Relaxed structures from a DFT study of Sr on Hf's site next to Sr on Hf's site in HfO2 (Pca21)

They can include metastable forms and reference structures, such as a clean host or a free molecule. Learned potentials proposed many of the starting structures, and made any amorphous part.

A periodic cell (Hf46O96Sr2, net moment 2 μB), relaxed in HSE06:
144
Lattice="-5.245 -10.0681 5.0615 -5.245 5.0341 -10.1229 5.245 -5.0341 -10.1229" pbc="T T T"
Hf -0.17 -1.186 -17.715
O -1.351 -4.82 -16.46
O -1.393 0.224 -16.407
O -0.704 -2.159 -15.887
Hf 0.181 -3.876 -15.256
Hf -2.436 -6.162 -15.195
Hf -2.434 -1.142 -15.171
O -3.842 -5.226 -13.873
O -1.189 -4.792 -13.895
O -3.835 -0.176 -13.925
O -1.238 0.235 -13.89
O -1.91 -7.202 -13.397
O -4.504 -2.842 -13.355
O 0.793 -2.84 -13.395
O -1.862 -2.164 -13.351
O -4.489 -7.843 -13.09
Hf 2.457 -4.07 -12.718
Hf -2.812 -8.889 -12.646
Hf -5.411 -6.183 -12.587
Hf -0.211 -6.236 -12.641
Hf -2.786 -3.856 -12.634
Hf -0.174 -1.11 -12.646
Hf -2.794 1.186 -12.633
O 3.694 -5.084 -11.468
O -4.052 -10.245 -11.364
O -1.395 -9.877 -11.434
O 1.112 -5.095 -11.408
O -1.468 -4.878 -11.359
O -4.012 -0.215 -11.404
O -1.384 0.17 -11.389
O -4.039 -5.212 -11.345
O 2.213 -2.778 -10.938
O -5.94 -2.182 -10.874
O -0.594 -2.205 -10.865
O -5.953 -7.158 -10.77
O -0.711 -7.196 -10.815
O -3.297 -2.871 -10.821
O -3.283 2.094 -10.785
O -3.289 -7.953 -10.726
Hf -2.529 -11.178 -10.202
Hf -5.088 -8.881 -10.11
Hf 0.146 -8.921 -10.107
Hf 2.773 -6.279 -10.061
Hf -2.485 -6.247 -10.082
Hf 0.045 -3.941 -10.055
Hf -5.079 -3.85 -10.105
Hf -2.432 -1.18 -10.129
Hf -5.063 1.143 -10.119
O -1.386 -9.784 -8.943
O 1.336 -5.246 -8.876
O -3.814 -0.238 -8.877
O -6.418 0.139 -8.866
O -1.206 0.157 -8.879
O -3.913 -10.268 -8.842
O -3.851 -5.231 -8.839
O -6.452 -4.852 -8.84
O -1.248 -4.864 -8.834
O 3.877 -4.961 -8.748
O -2.292 -12.39 -8.538
O 0.767 -2.833 -8.407
O -7.175 -2.193 -8.365
O -1.882 -2.222 -8.351
O -4.545 -7.904 -8.272
O 0.682 -7.908 -8.301
O 3.353 -7.298 -8.326
O -7.185 -7.176 -8.289
O -4.537 -2.879 -8.307
O -4.555 2.134 -8.324
O -1.942 -7.16 -8.223
Sr -0.139 -11.334 -7.618
Hf -2.783 -8.899 -7.598
Hf 2.446 -8.919 -7.578
Hf -5.404 -6.213 -7.581
Hf -0.162 -6.233 -7.551
Hf -2.805 -3.882 -7.58
Hf 2.468 -3.87 -7.617
Hf -5.409 -1.196 -7.602
Hf -0.168 -1.197 -7.619
Hf -2.813 1.175 -7.632
Hf -7.942 -3.892 -7.527
O -9.113 -5.384 -6.402
O -4.008 -0.213 -6.356
O -1.413 0.172 -6.375
O -4.024 -10.227 -6.29
O -4.011 -5.238 -6.322
O 1.232 -5.184 -6.344
O -6.585 -4.827 -6.293
O -1.393 -4.825 -6.327
O 1.314 -10.148 -6.228
O -1.4 -9.789 -6.226
O -1.624 -12.542 -6.037
O -8.537 -2.68 -5.977
O -3.38 2.186 -5.886
O 1.913 -7.806 -5.797
O -5.957 -7.195 -5.785
O -3.328 -2.887 -5.798
O 1.923 -2.84 -5.804
O -5.926 -2.157 -5.787
O -0.699 -2.181 -5.829
O -3.326 -7.894 -5.72
O -0.679 -7.155 -5.728
Hf -2.446 -6.193 -5.06
Hf -5.076 -3.859 -5.053
Hf 0.178 -3.856 -5.063
Hf -2.445 -1.219 -5.096
Sr 0.094 -13.868 -5.044
Hf 0.217 -8.852 -5.048
Hf -5.095 -8.833 -5.032
Hf -7.724 -6.206 -5.048
Hf -2.491 -10.972 -4.948
O -1.251 0.139 -3.857
O -3.842 -5.219 -3.803
O -6.465 -4.848 -3.811
O -1.206 -4.84 -3.807
O -3.878 -0.26 -3.839
O -3.874 -10.18 -3.734
O -1.215 -9.819 -3.746
O -9.041 -5.306 -3.7
O -1.864 -12.225 -3.307
O 0.722 -2.855 -3.259
O -1.904 -2.217 -3.311
O -4.554 -7.882 -3.201
O -7.126 -7.239 -3.242
O -1.925 -7.17 -3.224
O -4.552 -2.869 -3.247
Hf -2.792 -8.819 -2.463
Hf -5.426 -6.176 -2.532
Hf -0.161 -6.191 -2.543
Hf -2.801 -3.858 -2.538
Hf -0.166 -1.195 -2.487
O -4.03 -10.28 -1.283
O -4.033 -5.228 -1.284
O -1.398 -4.837 -1.281
O -1.428 -9.859 -1.226
O -3.372 -2.839 -0.773
O -3.369 -7.887 -0.693
O -0.685 -2.222 -0.706
O -5.97 -7.177 -0.646
Hf -5.14 -8.946 -0.13
Hf -2.446 -11.25 0.011
Hf -2.43 -6.186 -0.019
O -3.895 -10.226 1.241
O -3.745 -5.128 1.178
O -4.577 -8.355 1.814

A periodic cell (Hf46O96Sr2, charge -1, net moment 1 μB), relaxed in HSE06:
144
Lattice="-5.245 -10.0681 5.0615 -5.245 5.0341 -10.1229 5.245 -5.0341 -10.1229" pbc="T T T"
Hf -0.176 -1.172 -17.714
O -1.355 -4.818 -16.456
O -1.397 0.231 -16.412
O -0.716 -2.153 -15.888
Hf -2.437 -6.159 -15.185
Hf 0.173 -3.851 -15.206
Hf -2.438 -1.133 -15.167
O -3.86 -5.233 -13.864
O -1.222 -4.82 -13.898
O -3.836 -0.169 -13.921
O -1.217 0.21 -13.892
O -1.91 -7.212 -13.381
O 0.678 -2.9 -13.376
O -4.523 -2.848 -13.347
O -1.923 -2.152 -13.344
O -4.493 -7.85 -13.083
Hf 2.469 -3.941 -12.793
Hf -0.155 -1.189 -12.661
Hf -2.81 -8.902 -12.627
Hf -5.415 -6.19 -12.579
Hf -0.196 -6.217 -12.636
Hf -2.795 -3.858 -12.633
Hf -2.783 1.176 -12.631
O 3.681 -5.042 -11.514
O -4.047 -10.258 -11.351
O -1.383 -9.881 -11.421
O 1.127 -5.095 -11.396
O -1.467 -4.871 -11.359
O -4.019 -0.21 -11.399
O -1.391 0.164 -11.39
O -4.042 -5.212 -11.337
O 2.193 -2.735 -10.976
O -5.941 -2.179 -10.873
O -5.946 -7.17 -10.761
O -0.703 -7.187 -10.807
O -3.301 -2.87 -10.816
O -0.602 -2.2 -10.842
O -3.29 2.099 -10.794
O -3.283 -7.953 -10.718
Hf -2.467 -11.232 -10.143
Hf -5.073 -8.903 -10.105
Hf 0.152 -8.916 -10.107
Hf -2.479 -6.247 -10.08
Hf 2.765 -6.236 -10.103
Hf 0.054 -3.944 -10.067
Hf -5.078 -3.845 -10.1
Hf -2.433 -1.173 -10.129
Hf -5.067 1.163 -10.119
O -1.357 -9.766 -8.929
O 1.336 -5.241 -8.868
O -3.814 -0.222 -8.873
O -6.412 0.148 -8.865
O -1.207 0.16 -8.878
O -3.879 -10.303 -8.822
O -3.846 -5.228 -8.837
O -6.441 -4.857 -8.836
O -1.243 -4.859 -8.834
O 3.869 -4.945 -8.762
O -1.981 -12.437 -8.614
O 0.765 -2.828 -8.409
O -7.171 -2.189 -8.368
O -4.535 -7.915 -8.276
O 0.681 -7.902 -8.293
O 3.346 -7.279 -8.339
O -7.176 -7.188 -8.293
O -4.54 -2.871 -8.303
O -1.891 -2.215 -8.345
O -4.559 2.147 -8.32
O -1.944 -7.155 -8.219
Sr -0.101 -11.345 -7.594
Hf -2.775 -8.91 -7.599
Hf 2.457 -8.897 -7.573
Hf -5.397 -6.223 -7.584
Hf -2.805 -3.877 -7.579
Hf 2.462 -3.866 -7.616
Hf -5.406 -1.178 -7.592
Hf -0.174 -1.194 -7.617
Hf -2.818 1.185 -7.621
Hf -0.163 -6.23 -7.55
Hf -7.931 -3.889 -7.528
O -9.112 -5.379 -6.402
O -1.428 0.167 -6.381
O -4.029 -10.23 -6.29
O -4.015 -5.241 -6.322
O 1.223 -5.172 -6.338
O -6.58 -4.832 -6.293
O -1.402 -4.827 -6.324
O -4.017 -0.21 -6.346
O 1.33 -10.128 -6.208
O -1.396 -9.786 -6.218
O -1.63 -12.529 -5.996
O -8.544 -2.671 -5.987
O -3.378 2.178 -5.865
O 1.904 -7.79 -5.795
O -5.96 -7.201 -5.798
O -3.334 -2.89 -5.799
O 1.917 -2.831 -5.805
O -5.934 -2.16 -5.788
O -0.706 -2.189 -5.839
O -3.325 -7.896 -5.729
O -0.682 -7.153 -5.723
Sr 0.099 -13.869 -5.053
Hf -7.726 -6.204 -5.053
Hf -2.451 -6.197 -5.059
Hf -5.077 -3.855 -5.053
Hf 0.171 -3.846 -5.055
Hf -2.455 -1.213 -5.093
Hf -5.101 -8.844 -5.047
Hf 0.213 -8.85 -5.042
Hf -2.496 -10.956 -4.942
O -1.228 0.089 -3.885
O -3.838 -5.204 -3.81
O -6.473 -4.842 -3.814
O -1.204 -4.846 -3.806
O -3.861 -0.246 -3.836
O -3.883 -10.178 -3.725
O -1.224 -9.81 -3.736
O -9.045 -5.305 -3.7
O -1.876 -12.213 -3.291
O -7.131 -7.245 -3.273
O 0.726 -2.849 -3.259
O -1.897 -2.236 -3.319
O -4.54 -7.868 -3.237
O -1.931 -7.164 -3.216
O -4.551 -2.858 -3.25
Hf -5.426 -6.175 -2.55
Hf -2.804 -8.811 -2.454
Hf -0.162 -6.189 -2.54
Hf -2.802 -3.854 -2.536
Hf -0.173 -1.18 -2.498
O -4.052 -10.262 -1.273
O -4.027 -5.227 -1.287
O -1.394 -4.827 -1.278
O -1.434 -9.863 -1.22
O -5.947 -7.199 -0.777
O -3.367 -2.829 -0.775
O -3.366 -7.88 -0.687
O -0.69 -2.196 -0.708
Hf -5.168 -8.93 -0.12
Hf -2.445 -11.252 0.014
Hf -2.428 -6.18 -0.018
O -3.869 -10.234 1.248
O -3.731 -5.115 1.181
O -4.553 -8.374 1.807

A periodic cell (Hf46O96Sr2, charge -2), relaxed in HSE06:
144
Lattice="-5.245 -10.0681 5.0615 -5.245 5.0341 -10.1229 5.245 -5.0341 -10.1229" pbc="T T T"
Hf -0.173 -1.171 -17.719
O -1.361 -4.817 -16.453
O -1.398 0.228 -16.415
O -0.717 -2.157 -15.893
Hf -2.443 -6.175 -15.19
Hf 0.17 -3.855 -15.204
Hf -2.435 -1.133 -15.17
O -3.858 -5.232 -13.86
O -1.22 -4.822 -13.896
O -3.837 -0.192 -13.923
O -1.216 0.2 -13.894
O -1.91 -7.209 -13.371
O 0.669 -2.904 -13.371
O -4.526 -2.851 -13.338
O -1.923 -2.156 -13.345
O -4.489 -7.848 -13.095
Hf 2.475 -3.935 -12.788
Hf -0.155 -1.19 -12.663
Hf -2.812 -8.902 -12.632
Hf -5.414 -6.193 -12.576
Hf -0.193 -6.216 -12.638
Hf -2.793 -3.861 -12.633
Hf -2.787 1.171 -12.631
O 3.688 -5.044 -11.517
O -4.047 -10.253 -11.356
O -1.381 -9.876 -11.428
O 1.129 -5.09 -11.394
O -1.465 -4.868 -11.357
O -4.017 -0.215 -11.39
O -1.393 0.163 -11.386
O -4.039 -5.211 -11.336
O 2.179 -2.731 -10.965
O -5.929 -2.171 -10.871
O -5.931 -7.18 -10.775
O -0.702 -7.178 -10.803
O -3.295 -2.871 -10.812
O -0.601 -2.197 -10.839
O -3.289 2.113 -10.8
O -3.278 -7.951 -10.722
Hf -2.46 -11.234 -10.149
Hf -5.076 -8.898 -10.104
Hf 0.154 -8.909 -10.11
Hf -2.483 -6.242 -10.081
Hf 2.774 -6.231 -10.111
Hf 0.057 -3.937 -10.061
Hf -5.086 -3.843 -10.101
Hf -2.432 -1.173 -10.121
Hf -5.061 1.17 -10.117
O -1.371 -9.738 -8.941
O 1.337 -5.236 -8.87
O -6.467 -4.855 -8.856
O -3.804 -0.216 -8.864
O -6.402 0.159 -8.858
O -1.204 0.169 -8.874
O -3.884 -10.301 -8.826
O -3.856 -5.224 -8.84
O -1.247 -4.852 -8.834
O 3.87 -4.939 -8.763
O -2.013 -12.413 -8.602
O 0.758 -2.824 -8.396
O -7.126 -2.191 -8.368
O -4.536 -7.905 -8.279
O 0.676 -7.894 -8.288
O 3.343 -7.27 -8.335
O -7.159 -7.221 -8.298
O -4.529 -2.868 -8.307
O -1.887 -2.209 -8.337
O -4.555 2.15 -8.317
O -1.95 -7.142 -8.217
Sr -0.129 -11.297 -7.586
Hf -2.789 -8.898 -7.605
Hf 2.461 -8.89 -7.566
Hf -5.425 -6.204 -7.591
Hf -0.166 -6.225 -7.551
Hf -8.055 -3.896 -7.62
Hf -2.808 -3.871 -7.579
Hf 2.457 -3.863 -7.614
Hf -5.407 -1.182 -7.588
Hf -0.175 -1.171 -7.594
Hf -2.802 1.188 -7.607
O -9.141 -5.36 -6.414
O -1.431 0.157 -6.369
O -4.034 -10.223 -6.295
O -4.021 -5.234 -6.328
O 1.222 -5.178 -6.34
O -6.603 -4.814 -6.321
O -1.405 -4.823 -6.322
O -4.018 -0.2 -6.339
O 1.327 -10.117 -6.198
O -1.42 -9.753 -6.203
O -1.645 -12.525 -5.998
O -8.529 -2.686 -5.98
O -3.385 2.185 -5.862
O 1.902 -7.786 -5.789
O -5.965 -7.189 -5.802
O -3.333 -2.882 -5.803
O 1.914 -2.85 -5.797
O -0.697 -2.19 -5.822
O -5.916 -2.136 -5.764
O -3.336 -7.885 -5.738
O -0.682 -7.145 -5.724
Sr 0.093 -13.857 -5.062
Hf -5.108 -8.834 -5.053
Hf -7.727 -6.179 -5.074
Hf -2.458 -6.194 -5.061
Hf -5.094 -3.856 -5.069
Hf -2.449 -1.203 -5.094
Hf 0.209 -8.842 -5.035
Hf 0.168 -3.856 -5.049
Hf -2.503 -10.949 -4.944
O -1.222 0.11 -3.863
O -3.843 -5.201 -3.814
O -6.476 -4.839 -3.821
O -1.215 -4.85 -3.804
O -3.854 -0.242 -3.832
O -3.89 -10.176 -3.735
O -1.221 -9.819 -3.739
O -9.049 -5.3 -3.71
O -1.882 -12.212 -3.29
O -4.533 -7.857 -3.26
O -7.135 -7.238 -3.287
O -4.556 -2.859 -3.25
O -1.9 -2.235 -3.322
O -1.921 -7.171 -3.233
O 0.695 -2.924 -3.213
Hf -2.803 -8.815 -2.465
Hf -5.431 -6.184 -2.547
Hf -0.166 -6.186 -2.535
Hf -2.808 -3.855 -2.538
Hf -0.156 -1.194 -2.529
O -4.037 -10.242 -1.284
O -4.033 -5.222 -1.286
O -1.401 -4.83 -1.272
O -1.424 -9.858 -1.233
O -5.956 -7.213 -0.789
O -3.37 -2.819 -0.781
O -3.33 -7.865 -0.726
O -0.69 -2.195 -0.699
Hf -2.464 -11.25 0.005
Hf -5.094 -8.903 -0.019
Hf -2.427 -6.182 0.006
O -3.865 -10.408 1.212
O -3.721 -5.087 1.182
O -4.485 -8.146 1.711

A periodic cell (Hf46O96Sr2, net moment 2 μB), relaxed in DD-r2SCAN (21.2% exact exchange):
144
Lattice="-5.2256 -10.0338 5.043 -5.2256 5.0169 -10.086 5.2256 -5.0169 -10.086" pbc="T T T"
Hf -0.172 -1.176 -17.654
O -1.342 -4.797 -16.4
O -1.384 0.229 -16.351
O -0.696 -2.142 -15.817
Hf 0.18 -3.858 -15.194
Hf -2.427 -6.137 -15.138
Hf -2.427 -1.134 -15.116
O -3.828 -0.18 -13.874
O -3.838 -5.214 -13.823
O -1.194 -4.77 -13.845
O -1.239 0.238 -13.842
O -1.911 -7.17 -13.336
O -4.498 -2.84 -13.293
O 0.785 -2.835 -13.336
O -1.867 -2.148 -13.29
O -4.484 -7.825 -13.024
Hf 2.442 -4.055 -12.666
Hf -2.802 -8.86 -12.602
Hf -0.21 -6.212 -12.594
Hf -2.777 -3.843 -12.588
Hf -0.171 -1.11 -12.603
Hf -2.783 1.181 -12.586
Hf -5.393 -6.158 -12.538
O -1.383 -9.836 -11.394
O 1.117 -5.095 -11.36
O 3.682 -5.061 -11.427
O -3.991 -0.218 -11.362
O -4.033 -10.21 -11.328
O -4.017 -5.198 -11.303
O -1.454 -4.854 -11.319
O -1.372 0.177 -11.348
O 2.174 -2.778 -10.878
O -0.703 -7.165 -10.764
O -3.281 -2.867 -10.769
O -5.913 -2.166 -10.821
O -0.592 -2.188 -10.812
O -3.27 -7.93 -10.675
O -5.928 -7.124 -10.718
O -3.265 2.081 -10.732
Hf -2.521 -11.133 -10.17
Hf 0.146 -8.891 -10.07
Hf -5.07 -8.849 -10.076
Hf -5.061 -3.837 -10.067
Hf -2.425 -1.172 -10.094
Hf -5.047 1.14 -10.082
Hf 2.759 -6.253 -10.027
Hf -2.475 -6.221 -10.046
Hf 0.052 -3.924 -10.021
O -1.386 -9.744 -8.91
O -3.902 -10.234 -8.816
O -3.843 -5.216 -8.807
O 1.327 -5.231 -8.84
O -6.434 -4.831 -8.808
O -1.246 -4.839 -8.804
O -3.81 -0.241 -8.843
O -6.403 0.146 -8.833
O -1.213 0.165 -8.846
O 3.857 -4.937 -8.722
O -2.294 -12.333 -8.495
O 0.756 -2.828 -8.36
O 0.672 -7.886 -8.259
O 3.332 -7.262 -8.284
O -4.53 -2.875 -8.263
O -7.158 -2.178 -8.323
O -1.885 -2.204 -8.307
O -4.546 2.123 -8.282
O -4.535 -7.883 -8.23
O -7.165 -7.145 -8.245
O -1.943 -7.126 -8.18
Sr -0.142 -11.293 -7.59
Hf -2.774 -8.868 -7.57
Hf -5.384 -6.19 -7.552
Hf -2.795 -3.869 -7.553
Hf 2.459 -3.856 -7.587
Hf -5.391 -1.187 -7.573
Hf -0.171 -1.189 -7.591
Hf -2.804 1.171 -7.604
Hf 2.438 -8.889 -7.55
Hf -0.162 -6.207 -7.524
Hf -7.912 -3.883 -7.501
O -9.077 -5.368 -6.381
O -1.403 0.18 -6.353
O -4.005 -10.196 -6.273
O -3.991 -5.225 -6.299
O 1.233 -5.171 -6.319
O -6.557 -4.804 -6.272
O -1.382 -4.802 -6.304
O -3.988 -0.214 -6.331
O 1.311 -10.117 -6.206
O -1.391 -9.755 -6.203
O -1.647 -12.506 -6.024
O -8.496 -2.676 -5.946
O -3.36 2.175 -5.853
O 1.911 -7.787 -5.761
O -3.31 -2.883 -5.765
O 1.92 -2.835 -5.771
O -0.692 -2.164 -5.795
O -5.898 -2.139 -5.752
O -3.309 -7.875 -5.684
O -5.929 -7.16 -5.749
O -0.673 -7.125 -5.695
Hf -2.44 -1.21 -5.078
Sr 0.087 -13.807 -5.032
Hf -5.081 -8.807 -5.016
Hf 0.213 -8.823 -5.028
Hf -7.698 -6.182 -5.028
Hf -2.439 -6.17 -5.041
Hf -5.058 -3.846 -5.034
Hf 0.176 -3.843 -5.043
Hf -2.486 -10.933 -4.931
O -3.836 -5.207 -3.79
O -6.449 -4.824 -3.798
O -1.211 -4.818 -3.793
O -3.87 -0.262 -3.821
O -1.257 0.148 -3.845
O -3.87 -10.15 -3.724
O -1.223 -9.777 -3.73
O -9.017 -5.287 -3.693
O -1.859 -12.18 -3.297
O -1.903 -2.201 -3.29
O -4.547 -7.864 -3.173
O -7.108 -7.203 -3.213
O -1.928 -7.136 -3.197
O -4.542 -2.866 -3.224
O 0.712 -2.852 -3.233
Hf -2.783 -8.79 -2.454
Hf -5.405 -6.152 -2.523
Hf -0.161 -6.167 -2.533
Hf -2.789 -3.847 -2.529
Hf -0.165 -1.186 -2.48
O -4.01 -10.249 -1.28
O -4.011 -5.217 -1.28
O -1.386 -4.814 -1.276
O -1.418 -9.82 -1.221
O -3.353 -2.838 -0.76
O -3.352 -7.869 -0.673
O -0.678 -2.205 -0.693
O -5.94 -7.143 -0.621
Hf -5.122 -8.918 -0.127
Hf -2.444 -11.205 0.015
Hf -2.423 -6.162 -0.02
O -3.888 -10.189 1.232
O -3.736 -5.113 1.174
O -4.585 -8.333 1.838

A periodic cell (Hf46O96Sr2, charge -1, net moment 1 μB), relaxed in DD-r2SCAN (21.2% exact exchange):
144
Lattice="-5.2256 -10.0338 5.043 -5.2256 5.0169 -10.086 5.2256 -5.0169 -10.086" pbc="T T T"
Hf -0.174 -1.165 -17.653
O -1.344 -4.797 -16.397
O -1.384 0.233 -16.357
O -0.706 -2.139 -15.819
Hf 0.173 -3.839 -15.151
Hf -2.426 -6.137 -15.129
Hf -2.428 -1.127 -15.113
O -3.828 -0.174 -13.872
O -3.853 -5.223 -13.814
O -1.223 -4.798 -13.85
O -1.218 0.215 -13.845
O -1.908 -7.181 -13.322
O 0.668 -2.897 -13.315
O -4.513 -2.847 -13.287
O -1.922 -2.137 -13.283
O -4.485 -7.834 -13.018
Hf 2.459 -3.924 -12.74
Hf -2.797 -8.875 -12.583
Hf -0.192 -6.194 -12.591
Hf -2.782 -3.847 -12.587
Hf -0.153 -1.182 -12.615
Hf -2.772 1.17 -12.586
Hf -5.394 -6.168 -12.531
O 3.672 -5.023 -11.473
O -1.369 -9.841 -11.381
O 1.132 -5.094 -11.352
O -3.995 -0.215 -11.359
O -4.024 -10.227 -11.314
O -4.018 -5.2 -11.297
O -1.45 -4.848 -11.321
O -1.378 0.171 -11.35
O 2.148 -2.737 -10.911
O -0.693 -7.157 -10.758
O -3.283 -2.867 -10.765
O -5.911 -2.165 -10.822
O -0.598 -2.183 -10.79
O -3.262 -7.931 -10.669
O -5.919 -7.138 -10.711
O -3.27 2.086 -10.743
Hf -2.457 -11.192 -10.11
Hf -5.053 -8.873 -10.072
Hf 0.154 -8.888 -10.071
Hf 2.754 -6.214 -10.069
Hf -5.058 -3.834 -10.064
Hf -2.424 -1.167 -10.095
Hf -5.049 1.157 -10.083
Hf -2.466 -6.222 -10.045
Hf 0.064 -3.928 -10.035
O -1.355 -9.729 -8.897
O -3.869 -10.271 -8.795
O -3.835 -5.215 -8.807
O 1.329 -5.228 -8.835
O -6.42 -4.838 -8.806
O -1.239 -4.836 -8.806
O -3.808 -0.228 -8.842
O -6.395 0.153 -8.833
O -1.211 0.167 -8.847
O 3.853 -4.924 -8.735
O -1.985 -12.388 -8.576
O 0.757 -2.826 -8.362
O 0.674 -7.881 -8.253
O 3.329 -7.246 -8.297
O -4.53 -2.87 -8.262
O -7.152 -2.176 -8.328
O -1.892 -2.198 -8.303
O -4.547 2.134 -8.281
O -4.523 -7.895 -8.235
O -7.154 -7.157 -8.249
O -1.941 -7.123 -8.178
Sr -0.103 -11.306 -7.566
Hf -2.763 -8.881 -7.572
Hf -5.375 -6.201 -7.557
Hf -2.791 -3.866 -7.553
Hf 2.455 -3.855 -7.587
Hf -5.386 -1.172 -7.565
Hf -0.175 -1.189 -7.59
Hf -2.807 1.177 -7.596
Hf 2.45 -8.87 -7.547
Hf -0.16 -6.206 -7.524
Hf -7.899 -3.882 -7.504
O -9.074 -5.363 -6.381
O -1.415 0.172 -6.359
O -4.008 -10.198 -6.272
O -3.991 -5.23 -6.301
O 1.228 -5.162 -6.315
O -6.55 -4.81 -6.274
O -1.388 -4.806 -6.303
O -3.995 -0.215 -6.324
O 1.329 -10.098 -6.187
O -1.384 -9.755 -6.196
O -1.656 -12.498 -5.986
O -8.502 -2.668 -5.957
O 1.904 -7.772 -5.76
O -5.929 -7.167 -5.763
O -3.313 -2.889 -5.767
O 1.918 -2.828 -5.773
O -0.697 -2.174 -5.807
O -5.904 -2.145 -5.755
O -3.359 2.164 -5.836
O -3.305 -7.879 -5.695
O -0.674 -7.124 -5.692
Hf -2.447 -1.207 -5.075
Sr 0.093 -13.81 -5.041
Hf -5.084 -8.817 -5.03
Hf 0.213 -8.822 -5.023
Hf -7.698 -6.181 -5.034
Hf -2.441 -6.175 -5.042
Hf -5.057 -3.844 -5.035
Hf 0.171 -3.835 -5.037
Hf -2.489 -10.919 -4.924
O -1.23 0.095 -3.873
O -3.83 -5.194 -3.798
O -6.454 -4.82 -3.801
O -1.206 -4.825 -3.794
O -3.85 -0.248 -3.82
O -3.876 -10.15 -3.716
O -1.228 -9.77 -3.721
O -9.018 -5.287 -3.693
O -1.868 -12.171 -3.284
O -1.894 -2.223 -3.298
O -4.529 -7.851 -3.211
O -7.11 -7.211 -3.248
O -1.93 -7.132 -3.191
O -4.538 -2.856 -3.228
O 0.719 -2.847 -3.237
Hf -5.404 -6.153 -2.541
Hf -0.159 -6.166 -2.532
Hf -2.788 -3.845 -2.529
Hf -0.17 -1.173 -2.492
Hf -2.793 -8.785 -2.446
O -4.029 -10.234 -1.271
O -4.002 -5.218 -1.284
O -1.38 -4.806 -1.275
O -1.421 -9.826 -1.216
O -5.915 -7.167 -0.759
O -3.346 -2.83 -0.763
O -3.346 -7.865 -0.668
O -0.681 -2.182 -0.696
Hf -5.147 -8.904 -0.119
Hf -2.44 -11.209 0.018
Hf -2.419 -6.158 -0.02
O -3.859 -10.196 1.237
O -3.722 -5.102 1.176
O -4.56 -8.353 1.829
